DFT results

PbSi₂Ge₃ [Imm2], (010) face, d_slab = 6.1 Å by DFT (PBEsol) => mean distance to the nearest neighbour 2.466 Å, distance between the film's outermost nuclei 5.119 Å, shortest distance between two atoms 2.358 Å
SrFePdGe₂ [I4̄m2], (100) face, d_slab = 6.4 Å by DFT (PBEsol) => mean distance to the nearest neighbour 2.548 Å, distance between the film's outermost nuclei 4.454 Å, shortest distance between two atoms 2.322 Å